Calculated properties

We ran DFT (PBEsol) on Ca3Al [P-6m2, No. 187] and found that its wavenumber of the lowest-lying optical phonon at the Brillouin zone centre (negative if imaginary) is 50.33 cm^-1.
We ran optB86b-vdW on Li2Mg2TlGaO6 [C2] and found that its m_h* (harmonic average over directions) is 1.060 mₑ.
We ran HSE06 hybrid DFT on ordered In0.25Ga0.75P0.5Sb0.5 [Pm, No. 6] (uniaxially strained by -1.5% along [100]) and found that its strain energy is 2.275 meV per atom and its uniaxial stress (tension positive) is -1.903 GPa.
We ran DFT (PBEsol) on Ta2Pb2CGe3 [Pmm2, No. 25] and found that its heat of formation is 0.63 eV per atom.
When HfTaPt10 [C2/m, No. 12] is calculated with r2SCAN meta-GGA, the V/N is 15.7 Å^3/atom.
When ScKF4 [P4/mmm, No. 123] (at the lattice parameters of ScAgF4) is calculated with r2SCAN meta-GGA, the average nearest-neighbor distance ⟨d_NN⟩ is 2.205 Å and the mean K-site bond distance (CN = 8) is 2.524 Å.
We ran r2SCAN meta-GGA on BaAgBr3 [C2/m, No. 12] and found that its mean nearest-neighbour (NN) separation for bromine is 2.700 Å.
We ran r2SCAN+SOC on BaLaIr2Ge2 [P4mm] and found that its heat of formation is -0.72 eV per atom.